DFT results

one S atom on free-standing monolayer 1H-WS2 with one S vacancy in the upper face, TS geometry for crossing the membrane | r2SCAN+rVV10 (remark: bonds of the sheet break open; the guest pulls one of the sheet's atoms from its place; changing places with one of the sheet's atoms may be far easier) | net magnetic moment: 0.00 μB
zinc-blende GaAs (space group F-43m), Sn on Ga's site next to a vacancy of Ga, net spin 2 μB at charge 0 and 1 μB at charge -1 | DD-r2SCAN (remark: the carrier changes its orbital on the way; from an extrapolated curve; such barriers missed their lab check, and real ones can be far lower) | classical electron capture barrier at charge 0 from the configuration coordinate diagram: 1.63 eV | height of the crossing point above the initial-state minimum in the configuration coordinate diagram, hole capture at q = -1: 0.18 eV
an intermediate of the gas-phase protolysis SiHCl(NH2)2 + NH3 → SiH(NH2)3 + HCl, singlet, whose only reacting bonds are the old H-N and the new Si-N | PBE0-D3(BJ)//ωB97X-D3(BJ) (remark: not checked against measurements) | enthalpy at 298 K with respect to the infinitely separated reactants: 9.3 kJ mol⁻¹
reaction SiCl$_3$CH$_3$* → CH$_3$* + SiCl$_3$* on Mo/Si-terminated tetragonal MoSi$_2$(110) | harmonic transition-state theory on RPBE//rev-vdW-DF2 (remark: DFT didn't follow the whole path) | base-10 logarithm of the forward reaction rate constant in s⁻¹ at 200 °C: -3.4 | base-10 logarithm of the forward reaction rate constant in s⁻¹ at 300 °C: -0.5 | base-10 logarithm of the forward reaction rate constant in s⁻¹ at 400 °C: 1.5 | log10 of the reverse rate constant in s⁻¹ at 300 °C, per site at unit coverages: 4.0 | log10 γ at 300 °C, γ = reaction probability per gas-surface collision: -15.8
atomic O on the Al/Rh-terminated RhAl(110) surface, 1.3 O atoms/nm², most stable site | rev-vdW-DF2 (remark: this method missed its lab check on pure metals) | energy of adsorption per O atom from H$_2$O gas with release of H$_2$ gas (negative for an exothermic process): -0.63 eV
alpha-GaN, pair made of a P substitutional on N and an As substitutional on N, global-minimum configuration found for each charge state | DFT (r2SCAN) (remark: not checked against measurements) | lowest eigenvalue of the elastic dipole tensor in charge state +1, with the Fermi level at the VBM (positive for lattice expansion): 30.0 eV | median eigenvalue of P$_{ij}$ for q = +1 and E$_F$ = E$_v$ (positive = lattice expansion): 41.6 eV | highest elastic dipole principal value for the defect with charge +1, Fermi level at the top of the valence band (expansion positive): 42.0 eV
V_O–2H complex near the a-Al$_2$O$_3$/β-Ga$_2$O$_3$($\bar{2}$01) interface, 0.7 Å from interface 2 on the amorphous Al$_2$O$_3$ side | hybrid DFT (HSE06) (remark: one site in one model; a lower structure may be missing; the passivant doesn't stay bonded at the defect; its depth differs with its charge; not checked against measurements) | binding energy (positive if bound) relative to 2 separate atoms of interstitial H 4.3 Å into the β-Ga2O3 (Fermi level at the VBM of β-Ga2O3): 0.11 eV | binding energy (positive if bound) relative to 2 separate atoms of interstitial H 4.3 Å into the β-Ga2O3 (Fermi level at mid-gap of β-Ga2O3): 0.11 eV
Co(Me-amd)2 adsorbed on Si-terminated CoSi2(111) precovered with 6.1 I per nm², 1.49 nm² cell, Me-amd: N,N'-dimethylacetamidinate | RPBE//rev-vdW-DF2 (remark: the same calculation in rev-vdW-DF2 missed its lab check on clean surfaces; an adsorbed state may be short-lived; the search may have missed a lower arrangement of the layer) | surface binding energy of the adsorbate, E$_b$ (negative if bound): 0.16 eV
non-crystalline ZrO$_2$, reaction Zr-O + H2S → Zr-SH + H-O of one molecule with one Zr-O bond, on average for 2 bonds taken as representative | r2SCAN on r2SCAN+rVV10 geometries (remark: barely checked against measurements; a learned potential made the glass; probably about 0.2 eV too low, to judge by coupled cluster on molecules; the search is unsure in glasses with a metal; many such bonds gave no path; the molecule may have easier ways to react; at some sites the attacked bond doesn't fully break; at some sites a higher saddle may lie on the way) | TS energy (relative to the isolated molecule and bare glass): 3.91 eV
α-cristobalite SiO$_2$(101) terminated by 4.9 non-geminal single silanol groups per nm², reaction O-H* + Cu(hfac)2 → O-Cu(hfac)* + Hhfac (first ligand exchange), surface supercell of 1.63 nm² | r2SCAN+rVV10 (remark: this method missed its lab check on barriers; crowded by its periodic images; the saddle may be that of another motion) | activation energy with respect to the adsorbed reactant: 0.92 eV | E$_{TS}$ relative to separated reactants: -0.44 eV | reverse reaction barrier measured from an intermediate: 0.12 eV
m-HfO$_2$, Co interstitial, charge -1, atom: O with 1 Co at 1.88 Å and 3 Hf at 2.07 to 2.18 Å, 1.9 Å from the defect | HSE06 ΔSCF on r2SCAN geometries (remark: such values missed their lab check) | O 1s core-level shift relative to the same site in the perfect crystal: 0.44 eV | O 1s core-level binding energy shift relative to the average over O sites in the perfect crystal: 0.18 eV
F adsorbed on free-standing single-layer 2H-WSe$_2$ with 2% biaxial compressive strain | r2SCAN+rVV10 with spin–orbit coupling (remark: such values missed their lab check) | donor level (0/+1) above E$_v$: -0.43 eV | donor ionization energy (0/+1): 1.85 eV | absolute (+1/0) transition level (vacuum level = 0): -5.46 eV | acceptor ionization energy (-1/0): 0.28 eV | acceptor level (-1/0) below E$_c$: 1.14 eV | absolute (0/-1) transition level (vacuum level = 0): -4.74 eV
AlN$_2$Ti (space group I4$_1$/amd), migration of the P interstitial, resting configuration: P substituting for N, displaced N atom pushed off its site, minimum-diffusivity direction [001] | PBEsol + harmonic transition-state theory on rescaled r2SCAN geometries and vibrations (remark: not checked against measurements; the small cell strains the interstitial, raising its energy; the small cell strains the saddle, raising its energy; one saddle of the network is mostly a move of host atoms, with an assumed prefactor; most of the impurity would be trapped at vacancies, so a measured diffusivity would be lower) | common logarithm of the diffusion constant in m² s⁻¹ at 100 °C: -33.9 | common logarithm of the diffusion constant in m² s⁻¹ at 400 °C: -21.7 | common logarithm of the diffusion constant in m² s⁻¹ at 800 °C: -16.2 | effective activation energy of diffusivity, −k$_B$ d(ln D)/d(1/T), at 400 °C: 2.00 eV | log₁₀[D₀/(m² s⁻¹)] at 400 °C: -6.7
amorphous InGaZnO_x (In/Ga/Zn molar ratio 4/1/1), O atom (neighbours In at 2.14 Å (which has 5 O), In at 2.16 Å (5 O), In at 2.21 Å (5 O), In at 2.23 Å (6 O); 2.68 Å from the defect) at an O vacancy holding one H (charge +1; as H on metal; the missing O was bonded to 4 In; nearest metals In at 2.1 Å, In at 2.2 Å, In at 2.3 Å, In at 2.8 Å and In at 3.8 Å) | LAK ΔSCF on r2SCAN geometries (remark: not checked against measurements; a learned potential made the glass; without the cell's charged background, about 0.2 eV higher per unit of positive charge) | O 1s core-level binding energy shift relative to the O average in the defect-free film: 0.33 eV
Ir(111) carrying 0.25 ML fcc-site O in a (2×2) overlayer, with 7.9 F atoms per nm² adsorbed, reaction HF(g) → F(surface) + 1/2 H2(g), cell area 1.02 nm² | r2SCAN+rVV10 (remark: this method missed its lab check; a rebuilt layer, which a real surface needn't reach) | mean ΔE$_{rxn}$ from zero up to this coverage: 0.39 eV
amorphous InZnO_x (In/Zn = 2/1), Zn atom (bonded to 4 O and 1 H; to 4 O without the defect; 2.19 Å from the defect) at interstitial H (charge -1; as H on metal; nearest metals In at 1.8 Å, Zn at 2.2 Å, Zn at 2.5 Å, In at 2.7 Å and In at 3.0 Å) | DFT (r2SCAN) (remark: such values missed their lab check; a learned potential made the glass; usually not the lowest form at this charge; includes a lasting rearrangement of the glass) | ⁶⁷Zn NQCC (C_Q): -20.3 MHz | electric-field-gradient (EFG) asymmetry η: 0.38
saddle point for the gas-phase WBr5 + SiH2I2 → WBr4I + SiH2BrI ligand-exchange reaction, via the spin-doublet route | ωB97X-D3(BJ) | imag. freq. (abs. value): 87 cm-1 | q$_{Hirshfeld}$ (first reactant fragment): 0.01 e | α minus β electron population on the first reactant's atoms: 0.96
amorphous Ga-Zn oxide (Ga:Zn = 2:1), Ga atom (bonded to 4 O; 2.36 Å from the defect) at interstitial H (charge -1; as a hydroxyl; nearest metals Ga at 2.4 Å, Ga at 2.6 Å, Ga at 2.9 Å, Zn at 3.0 Å and Ga at 3.1 Å) | LAK on r2SCAN geometries (remark: such values missed their lab check; a learned potential made the glass; metals trap two of the electrons) | ⁷¹Ga quadrupolar coupling constant C_Q: 10.7 MHz
diffusion of the interstitial F along the coincidence interface of tetragonal MoSi2(110) with Si-terminated 3C-SiC(111), 4:9 coincidence cell, rotation angle 0.1°, SiC strained by -2% and -2.3% | DFT (r2SCAN) (remark: this method missed its lab check; an idealized interface) | barrier height for diffusive migration along [$\bar{1}$11]: 1.84 eV | in-plane migration barrier perpendicular to [$\bar{1}$11]: 1.91 eV | lowest-direction migration energy relative to bulk: 1.38 eV | migration barrier in the easiest direction minus the bulk's, plus the segregation energy: -3.26 eV
titanium-doped germanium (Fd-3m) with a substitutional dopant concentration of 3.4×10²⁰ cm⁻³ (0.781 at.%), periodic neutral impurities, r2SCAN lattice of the undoped host, spin-orbit coupling neglected, conduction band minimum taken at the L point | DFT (r2SCAN) (remark: not checked against measurements) | impurity scattering potential for electrons (rms matrix element times cell volume) at q = 0.96 Å⁻¹ and 0.02 eV from the conduction band edge: 88 eV Å³
Si(111) slab with Br surface coverage of 7.8 atoms per square nanometre, built from the bare (2×2) surface with adatoms and rest atoms, reaction Br(g) → Br(surface), cell area 1.53 nm² | rev-vdW-DF2//r2SCAN+rVV10 (remark: r2SCAN+rVV10 missed its lab check on metals; a rebuilt layer, which a real surface needn't reach) | mean ΔE$_{rxn}$ from zero up to this coverage: -3.37 eV
[Ba(C$_2$H$_7$O$_7$P$_2$)(H$_2$O)$_6$]⁺(aq) + H$_2$O(aq) ⇌ [Ba(C$_2$H$_6$O$_7$P$_2$)(H$_2$O)$_7$](aq) + H⁺(aq), ligand, in any protonation state: 1-hydroxyethane-1,1-diphosphonate | r2SCAN-D4/SMD//B3LYP-D4 with no outer waters and a literature proton hydration energy (remark: the same calculation in ωB97M-V/SMD missed its lab check; the method's mean absolute error on like measurements is 4.0 log units) | pK_a at 25 °C: 2.4
zinc-blende SZn (space group F$\bar{4}$3m), H interstitial | hybrid DFT (HSE06) (remark: the host's gap may be too narrow) | transition level (-1/+1) above E$_v$: 2.20 eV | transition level (-1/+1) below E$_c$: 1.17 eV
rhombohedral BaTiO3 (space group R3m), Ru on Ba's site | r2SCAN with HSE06 band edges (remark: less sure for a partly filled d or f shell; the host's gap is unsure) | transition level (+2/+4) above E$_v$: 1.58 eV | transition level (+2/+4) below E$_c$: 2.38 eV | double donor level (+1/+2) above E$_v$: 2.02 eV | double donor level (+1/+2) below E$_c$: 1.94 eV | donor level (0/+1) above E$_v$: 2.56 eV | donor ionization energy (0/+1): 1.40 eV
TiAl3 (space group I4/mmm), Nb on Al's site, the lowest of the inequivalent sites | optB86b-vdW on r2SCAN geometries (remark: not checked against measurements) | defect formation energy of dissolved Nb, chemical potentials fixed by bulk Nb and bulk Al: 0.60 eV
wurtzite Zn$_{0.67}$Mg$_{0.33}$O(0001) film sandwiched between Al-terminated IrAl(001) electrodes under short-circuit conditions, 8 cation monolayers (ML), ordered zigzag-chain arrangement of the rarer cation, CsCl-type IrAl lattice-matched to the film by strain, one domain | PBEsol with a finer k-mesh on r2SCAN+rVV10 geometries (remark: the same calculation in HSE06 missed its lab check; the electrode is strained by up to 6.2%; an interface reacted; a band edge is near the Fermi level in r2SCAN+rVV10, so carriers may spill into the film) | electron injection barrier at the electrode from which the polarization points away: -0.94 eV | electron injection barrier at the electrode to which the polarization points: -0.39 eV | hole barrier height for polarization directed away from the interface: 2.54 eV | hole Schottky barrier height with polarization pointing toward the interface: 1.99 eV
the gas-phase dissociative ionization e⁻ + ScEt3 → ScEt2⁺ (rearranged) + C2H5 + 2 e⁻ | PBE0-D3(BJ)//ωB97X-D3(BJ) (remark: not checked against measurements) | thermodynamic threshold energy at 0 K: 8.03 eV
AlN:S (P6₃mc) with [S] = 6.7×10²⁰ cm⁻³ (1.39% of N sites), supercell with periodic neutral dopants, lattice constants from r2SCAN for the undoped host, m site, no spin-orbit | DFT (r2SCAN) (remark: not checked against measurements; other states lie between the host-like edges) | calculated doping-induced change in the separation of the host-like conduction and valence band edges: 0.053 eV
AsB (space group F$\bar{4}$3m), compression ∥ [100], all other σ$_{ij}$ = 0 | DFT (r2SCAN) | lateral strain in the [010] direction at 0.8% axial compression: 0.2 % | lateral strain in the [010] direction at 2% axial compression: 0.4 % | lateral strain in the [010] direction at 4% axial compression: 0.9 % | lateral strain in the [010] direction at 6% axial compression: 1.4 % | lateral strain in the [010] direction at 8% axial compression: 2.0 % | lateral strain in the [010] direction at 10% axial compression: 2.6 %
interstitial H near the interface of amorphous SiO2 on β-Ga2O3(-201), 0.1 Å into the β-Ga2O3 from interface 2, bonded to 1 O at charge +1, bonded to 1 Ga at charge -1, Fermi level at the VBM of β-Ga2O3, against H2 molecules | DFT (r2SCAN) (remark: one site in one model; its depth differs with its charge; not checked against measurements) | defect formation energy in charge state -1: 3.02 eV
the gas-phase abstraction Co(tmeda)Cl2 + OH → Co(CH3N(CH3)CH2CHN(CH3)CH3)Cl2 + H2O, tmeda: tetramethylethylenediamine | transition-state theory with Eckart tunneling on ωB97M-V//ωB97X-D3(BJ) (remark: not checked against measurements; spin-contaminated; part of the path wasn't followed, so the barrier may be higher; a far lower saddle may exist) | log10 of the reaction efficiency k/k$_{coll}$ at 100 °C in the high-pressure limit: -4.7 | log10 of the reaction efficiency k/k$_{coll}$ at 200 °C in the high-pressure limit: -4.5 | log10 of the reaction efficiency k/k$_{coll}$ at 300 °C in the high-pressure limit: -4.4 | log10 of the reaction efficiency k/k$_{coll}$ at 400 °C in the high-pressure limit: -4.2
amorphous Ga-Zn oxide (Ga:Zn = 1:1), Zn atom (neighbours O at 1.97, 2.03 and 2.14 Å; H at 1.55 Å; nearest metal Ga at 2.90 Å; 1.55 Å from the defect) at interstitial H (charge -1; as H on metal; nearest metals Zn at 1.6 Å, Zn at 2.2 Å, Zn at 2.4 Å, Zn at 2.8 Å and Ga at 2.8 Å) | DFT (r2SCAN) (remark: not checked against measurements; a learned potential made the glass; usually not the lowest form at this charge; includes a lasting rearrangement of the glass; without the cell's charged background, about 0.2 eV higher per unit of positive charge; with the core hole its sign may differ) | Zn 1s binding energy shift without final-state effects, relative to the Zn average in the defect-free film: 0.72 eV | initial-state ΔBE(Zn 1s) vs. the same atom without the defect: 0.46 eV